crystal  symmetry  functional  electric field gradient (EFG) V$_{zz}$ at iron nuclei [×10²¹ V/m²]  quadrupole asymmetry parameter for iron
AuPtFe$_2$  P4/mmm  DFT (r2SCAN)  5.30  0.00